{"formula": "Ta2O5", "sg": "I4/mmm", "xc": "SevenNet-l3i5 (machine-learned potential)", "remark": "doubtful", "energy relative to the Pmm2 structure [meV/atom]": 80.68}
{"formula": "ordered PbZr0.5Ti0.5O3", "sg": "P4mm, no. 99", "xc": "PBE+U", "remark": "doubtful: it includes the strain energy of another functional's geometry", "energy relative to the Pmm2 structure [meV/atom]": -6.60}